Calculated properties

amorphous InGaZnO4, O atom (bonded to 2 In and 1 Zn; 2.89 Å from the defect) at an O vacancy (charge +2; the missing O was bonded to 1 In, 1 Ga and 2 Zn; nearest metals Zn at 1.9 Å, Ga at 2.1 Å, Zn at 2.5 Å, In at 3.0 Å and Ga at 3.1 Å) by r2SCAN meta-GGA (remark: not checked against measurements; a learned potential made the glass; without the cell's charged background, about 0.2 eV higher per unit of positive charge; with the core hole its sign may differ) → initial-state O 1s core-level shift (CLS) from the mean O binding energy in the defect-free film -0.79 eV, defect-induced initial-state shift in the O 1s binding energy of the same atom 0.27 eV
hydroxylated α-cristobalite SiO2(101) with 4.9 single silanols per nm², reaction O-SiMe3* + O3 → O-SiMe2(CH2-OOOH)* (oxidant's insertion; following O-H* + SiMe3(NMe2) → O-SiMe3* + HNMe2; the grafted Si is bonded to one O of the surface), surface cell area 1.63 nm² by HSE06-D3(BJ)//r2SCAN+rVV10 (remark: not checked against measurements; a spin crossing wasn't calculated; one determinant describes ozone poorly) → E_a from the adsorbed state 0.79 eV, TS energy vs. separated reactants 0.54 eV, energy barrier of the reverse step 2.54 eV, max(E_j − E_i) over all states i and later states j of the reaction path 0.79 eV
Rh on Ta's site in amorphous Ta50Si20N30, mean over sites by PBEsol on r2SCAN geometries (remark: not checked against measurements; a learned potential made the glass) → ΔE_sub, reference: bulk Rh, bulk Ta 0.78 eV
bixbyite In2O3, Zn substitutional on In (Zn_In), charge 0, spin 1/2, on the In site with 6 O at a mean 2.19 Å, about C2 symmetry, nucleus: In with 6 O at 2.12 to 2.42 Å, 2.42 Å from the atom with the most spin, mean of 2 alike by PBEsol on HSE06 geometries (remark: a lower, rearranged state exists) → ¹¹⁵In nuclear quadrupole coupling constant -101 MHz, Voronoi spin population of the atom 0.000 electrons
near-interface V_O, SiO2 on Si-strained Si0.5Ge0.5(001), 0.9 Å into the Si0.5Ge0.5 from interface 1, total charge 0, reaction: Si-Si + H2 → Si-H + H-Si by HSE06 hybrid DFT (remark: one path at one site in one model; the reactants have a lower arrangement; not checked against measurements) → ΔE‡ (forward) 1.45 eV, reaction energy, ΔE -0.64 eV
surface-bound Mo(NH2)(HF) on (001)-oriented, Mo/N-terminated beta-phase Mo2N by rev-vdW-DF2 (remark: some starts fell apart, so it may be short-lived) → Bader charge on the adsorbate (net) -0.05 e, ΔΦ (after minus before adsorption) at one adsorbate per 1.08 nm² -0.25 eV, wavenumber of the stiffest harmonic adsorbate mode 3399 1/cm
abstraction reaction WOCl4 + SiCl3 → WOCl3 + SiCl4 in the gas phase by ωB97M-V//ωB97X-D3(BJ) (remark: this method missed its lab check on transition metals' reaction enthalpies; strong spin-orbit coupling is left out) → enthalpy change from reactants to products at 298 K -194.1 kJ mol⁻¹, Gibbs free energy of reaction at 100 °C and 1 bar -196.9 kJ mol⁻¹, Gibbs free energy of reaction at 200 °C and 1 bar -197.3 kJ mol⁻¹, Gibbs free energy of reaction at 300 °C and 1 bar -197.6 kJ mol⁻¹, Gibbs free energy of reaction at 400 °C and 1 bar -197.9 kJ mol⁻¹
amorphous InGaZnO_x (In/Ga/Zn molar ratio 1/3/6), O atom (neighbours Ga at 1.93 Å (which has 4 O), Zn at 2.00 Å (4 O), Zn at 2.00 Å (4 O), In at 2.51 Å (5 O); 2.87 Å from the defect) at an O vacancy (charge +2; the missing O was bonded to 1 In and 2 Zn; nearest metals In at 2.3 Å, Zn at 2.6 Å, Zn at 2.9 Å, Zn at 2.9 Å and Zn at 3.1 Å) by r2SCAN with half a core hole (remark: such values missed their lab check; a learned potential made the glass) → chemical shift of the O K absorption edge onset vs. the same atom with the defect absent -0.69 eV, centre-of-gravity shift of the O K-edge absorption spectrum with respect to the same atom in the defect-free cell -0.22 eV
gaseous RuO3F2, name: difluorotrioxoruthenium by ωB97X-D3(BJ) → min ∠O-Ru-O 118 deg, largest ∠O–Ru–O 123 deg
lone Mo adatom at a step of W(110) whose edge runs along a close-packed row by transition-state theory on PBEsol with r2SCAN+rVV10's prefactor (remark: the same calculation in r2SCAN+rVV10 missed its lab check on barriers) → ledge-diffusion hop rate per path along the step bottom at 25 °C 0.26 s⁻¹, ledge-diffusion hop rate per path along the step bottom at 100 °C 110 s⁻¹, ledge-diffusion hop rate per path along the step bottom at 250 °C 110000 s⁻¹, ledge-diffusion hop rate per path along the step bottom at 400 °C 5.1e+06 s⁻¹
gas-phase electron-impact dissociative ionization e + RuHCl2 → RuHCl⁺ + Cl + 2e by ωB97M-V//ωB97X-D3(BJ) (remark: not checked against measurements) → E_th (thermochemical, 0 K) 12.29 eV
Si(111) slab with every first-layer Si singly terminated by H, O atom (bonded to 2 Si of the surface) of reacted N2O (split into N2 (with no bond to the surface) and O (on Si)), areal coverage of 0.87 per square nanometer by r2SCAN on r2SCAN+rVV10 geometries (remark: other products may be lower) → Bader charge on O in the ground state -1.64 e, final-state partial charge on O from Bader analysis, including the charge of the core hole -0.97 e, increase in the adsorbate's Bader electron population with the core hole (an overestimate of the charge transfer) 0.32
α-Al2O3 (No. 167), H–Mg defect pair (H_i–Mg_Al), charge +2, spin 1, about C1 symmetry, nucleus: O with 3 Al at 1.88 to 2.00 Å, 2.72 Å from the atom with the most spin by DD-PBE0 on HSE06 geometries → isotropic hyperfine parameter a for ¹⁷O -29.4 MHz, ¹⁷O dipolar hyperfine coupling T (A∥ = a_iso + 2T) -62.9 MHz, oxygen-17 quadrupole coupling constant (QCC) -13.2 MHz, Voronoi spin population of the atom 0.813 electrons
clean (0001) surface of cobalt, reaction CoCp2 → C10H9Co* + H* (by C-H scission; CoCp2 = bis(cyclopentadienyl)cobalt), 0.84 nm² surface unit cell by optB88-vdW//r2SCAN+rVV10 (remark: not checked against measurements) → final-state energy with products adsorbed, relative to reactants at infinite separation -1.74 eV
Mo_4/β-Si3N4(10-10) with surface NH2 and NH densities of 4.5 and 4.5 nm⁻², respectively, best structure from the search, no reaction with the substrate by r2SCAN+rVV10 (remark: this method missed its lab check; may include a change of the surface itself; rests on an intact structure that is metastable against reacting with the surface) → energy per atom to break the cluster up completely into isolated adatoms on the surface 2.10 eV, single-atom removal energy, referenced to an isolated adatom on the surface 3.39 eV, E/atom above the bulk metal 3.15 eV, E_b = (E_slab + n E_atom − E_cluster/slab)/n 2.84 eV, reaction energy for dissociation into adsorbed fragments of 2 and 2 atoms 2.71 eV
an isolated pair of neutral Ta atoms, lowest electronic state found, head-on collision, by centre-of-mass energy by scalar-relativistic PBE0 (remark: not checked against measurements; lacks spin-orbit coupling, which matters here) → turning-point distance for a collision energy of 1 eV 1.759 Å, turning-point distance for a collision energy of 3 eV 1.700 Å, turning-point distance for a collision energy of 10 eV 1.575 Å, turning-point distance for a collision energy of 30 eV 1.404 Å, turning-point distance for a collision energy of 100 eV 1.181 Å
a-Na2Si2O5, reaction Si-O + H2O → Si-OH + H-O of one molecule with one Si-O bond, one typical scissile bond of 1.56 Å, first coordination shell of the attacked Si: 4 O, of the leaving O: 1 Si, 3 Na at 112°, 113° and 144° from the bond by transition-state theory on r2SCAN+rVV10 (remark: not checked against measurements; a learned potential made the glass; other bonds change too; the search is unsure in glasses with a metal; includes the molecule's move from another atom, where it may react more easily; the attacked bond doesn't fully break; no tunnelling or back reaction) → decadic logarithm of the rate coefficient in s⁻¹ for a molecule in the site neighbouring the bond at 400 °C 2.0, decadic logarithm of the rate coefficient in s⁻¹ for a molecule in the site neighbouring the bond at 900 °C 6.7
clean (111) surface of copper, RuO4 adsorbed on a full inhibitor layer of 3-hexyne (bound by hexyne → C6H9* + ½ H2; 2.7 per nm²), 1.48 nm² surface unit cell by transition-state theory on r2SCAN+rVV10 (remark: not checked against measurements; the inhibitors move aside, over an unknown barrier; with estimated vibrations) → Arrhenius E_des for intact molecular desorption at 250 °C 3.47 eV, log10 of the frequency factor for molecular desorption in s⁻¹ at 250 °C 17.0, log10 of the rate coefficient for molecular desorption in s⁻¹ at 150 °C -24.3, log10 of the rate coefficient for molecular desorption in s⁻¹ at 250 °C -16.4, log10 of the rate coefficient for molecular desorption in s⁻¹ at 350 °C -11.0
trigonal Te, substitutional O (O_Te) by DD-RSH-CAM (remark: an unsure finite-size correction; a charge may not be stable; spin-orbit coupling matters here, and is left out; this method missed its lab check) → (0/2−) CTL above the VBM 0.36 eV, (0/2−) CTL below the CBM 0.09 eV
reaction Ti(N(CH3)2)4* → Ti(N(CH3)2)3* + N(CH3)2* on Si-terminated TiSi(210) (axes b < c < a) by r2SCAN+rVV10//rev-vdW-DF2 (remark: this method puts whole depositions too far uphill) → ΔE of reaction with adsorbates at infinite separation -0.93 eV
dissociative attachment process e + HfFCl → F + HfCl⁻ in the gas phase by PBE0-D3(BJ)//ωB97X-D3(BJ) (remark: not checked against measurements) → E_th (thermochemical, 0 K) 6.24 eV
AlN(0001) with 3/4 ML NH2 and 1/4 ML NH3 on the top-layer Al atoms, reaction N-H* + Hf(OtBu)4 → N-Hf(OtBu)3* + tBuOH (Hf(OtBu)4 = tetrakis(tert-butoxo)hafnium), 1.00 nm² surface unit cell by r2SCAN+rVV10 (remark: the polar slab has an unscreened field) → interatomic distance across the newly formed Hf–N bond in the relaxed product 2.15 Å
the reaction OSiO* → SiO* + O* on Ru(10-15) by RPBE//rev-vdW-DF2 → activation energy (E_a) relative to the adsorbed reactant state 1.01 eV
cation-codoped polar orthorhombic HfO2 containing Sc (3.12% of cation sites) and Ta (3.12% of cation sites), zero stress, single Hf30ScTaO64 SQS, homogeneous polarization switching via Pbcm, O ions crossing the cation planes by DFT (PBEsol) (remark: the same calculation in r2SCAN+rVV10 missed its lab check; real films switch at far lower fields) → theoretical intrinsic coercivity from the steepest slope of the polarization-reversal path, forward 18.0 MV/cm, intrinsic coercive field from max. dE/dP along the path, backward switching 18.0 MV/cm
P42/nmc-phase Hf0.5Zr0.5O2 whose cation sites are 3.12% Ca and whose O sites are 1.56% vacant, the vacancies compensating the dopant, epitaxial constraint: polar phase (111), biaxial strain 0%, orientation of lowest energy for this phase, 1 SQS, Zr16Hf15CaO63 by DFT (PBEsol) (remark: the same calculation in r2SCAN+rVV10 missed its lab check) → energy above the polar Pca2_1 film 34.8 meV per formula unit
a free-standing (101) film of 8 cation layers cut from polar orthorhombic (Pca21) ZrO2, polar axis c, with 3 H2O taken up on each face and 1 × (H⁺ taken off on the positive face and H⁺ added on the negative face) per 37 Å² cell by r2SCAN+rVV10 (remark: not checked against measurements) → E_surf (mean of both faces, relative to the crystal and free H2O at 0 K) -0.11 J m⁻², E − E_ref (ref.: bulk monoclinic P21/c with isolated H2O at 0 K) 4.2 meV per cation, E(parent bulk) − E(monoclinic P21/c bulk) 34.8 meV per cation, cumulative H2O adsorption energy per cell on the initially bare film (negative if energetically favoured) -10.409 eV
orthorhombic YRh3Si2 (No. 74), r2SCAN-optimized geometry with lattice parameters c < a < b by PBEsol + Boltzmann transport with a constant mean free path (remark: not checked against measurements) → Δρ_⊥/ρ_0 (orbital, averaged over three axes, Bλ = 100 T·nm) 2.2 %, Δρ_⊥/ρ_0 (orbital, averaged over three axes, Bλ = 1000 T·nm) 69 %, relative resistivity change from orbital motion in a longitudinal magnetic field, averaged over three axes at Bℓ = 100 T nm 0.88 %, relative resistivity change from orbital motion in a longitudinal magnetic field, averaged over three axes at Bℓ = 1000 T nm 15 %
non-crystalline Ga-Zn oxide of metal composition Ga:Zn = 1:5, O atom (neighbours Ga at 1.81 Å (which has 3 O), Zn at 1.94 Å (4 O), Zn at 2.02 Å (4 O); 2.66 Å from the defect) at an O vacancy (charge +1; the missing O was bonded to 2 Ga and 1 Zn; nearest metals Ga at 1.4 Å, Ga at 1.7 Å, Zn at 2.6 Å, Zn at 3.1 Å and Zn at 3.2 Å) by HSE06 on r2SCAN geometries (remark: not checked against measurements; a learned potential made the glass; the structure isn't a minimum in HSE06; this form is never the stable one in HSE06) → A_iso(¹⁷O) -36.4 MHz, principal ¹⁷O hyperfine coupling constant of smallest magnitude -16.9 MHz, intermediate-magnitude ¹⁷O A-tensor principal component -17.3 MHz, largest-magnitude principal value of the ¹⁷O hyperfine tensor -75.0 MHz
phosphosilicate glass (P/Si molar ratio 0.125, simulated as Si32P4O74), one N2 molecule, at the migration bottleneck of one glass model, inside a ring with 9 Si, 1 P and 10 O members, centred 2.15 Å from the nearest atom before gas insertion, tightest contact 2.56 Å from guest N to host O by transition-state theory on r2SCAN+rVV10 (remark: not checked against measurements; the glass is a bond-switching model; uncertain by an order of magnitude or more; a real film may be far more permeable) → log_10 of the 25 °C dilute-gas permeability through that cell, expressed in mol s⁻¹ m⁻¹ Pa⁻¹ -29.6, log_10 of the 200 °C dilute-gas permeability through that cell, expressed in mol s⁻¹ m⁻¹ Pa⁻¹ -24.3, log_10 of the 400 °C dilute-gas permeability through that cell, expressed in mol s⁻¹ m⁻¹ Pa⁻¹ -21.5, log_10 of the 900 °C dilute-gas permeability through that cell, expressed in mol s⁻¹ m⁻¹ Pa⁻¹ -18.6
superlattice built from repeated rutile TiO2/HfO2 (110) bilayers, fully relaxed P-1 cell, repeat of 2 + 2 cation layers, referred to ideal rutile axes, a no longer than b by r2SCAN+rVV10 (remark: not checked against measurements) → a 4.726 Å, b-axis length 4.732 Å, unit-cell edge length c 3.111 Å, volume per formula unit 34.77 Å³, maximum deviation of the cell angles from 90° 1.4 deg
tetragonal Zr2PdSb3 (No. 115), DFT-r2SCAN optimised crystal structure by r2SCAN meta-GGA → areal ballistic conductance for transport normal to the (001) plane 0.157 ×10¹⁵ S/m², areal ballistic conductance for transport normal to the (100) plane 0.485 ×10¹⁵ S/m², areal ballistic conductance for transport normal to the (110) plane 0.419 ×10¹⁵ S/m², areal ballistic conductance for transport normal to the (101) plane 0.447 ×10¹⁵ S/m², areal ballistic conductance for transport normal to the (111) plane 0.404 ×10¹⁵ S/m²
Al2O3/Al0.25Ga0.75N(0001) interface, Al atom (bonded to 3 O at 1.71 to 2.20 Å and 1 N at 1.90 Å; 2.5 Å from the defect's centre; 1.0 Å into the amorphous Al2O3 from the interface at the N face (000-1) of Al0.25Ga0.75N) at an O vacancy (charge +2; 1.1 Å into the amorphous Al2O3 from the interface at the N face (000-1) of Al0.25Ga0.75N) in a stack by PBEsol ΔSCF on HSE06 geometries (remark: atoms' shifts narrowly missed their lab check; one small model of the interface; the glass has partly ordered; includes a wider rearrangement of the stack; the frozen core made Al's shifts 12% off in test molecules; includes this model's interface dipole; not converged with the cell's size) → Al 2p binding energy shift referenced to the average in the interior of defect-free Al0.25Ga0.75N 2.34 eV, aluminum 2p chemical shift excluding final-state screening, referred to the average photoemission line inside the Al0.25Ga0.75N without the defect 2.10 eV